Calculated properties

amorphous In-Ga-Zn-O (In:Ga:Zn = 3:2:1), O atom (bonded to 2 Ga and 1 Zn; 3.03 Å from the defect) at interstitial H (charge -1; as H on metal; nearest metals Zn at 1.8 Å, In at 1.9 Å, Ga at 2.6 Å, Ga at 3.0 Å and In at 3.0 Å) | HSE06 on r²SCAN geometries (remark: such values missed their lab check; a learned potential made the glass; usually not the lowest form at this charge) | nuclear quadrupole coupling constant C_Q of ¹⁷O 5.21 MHz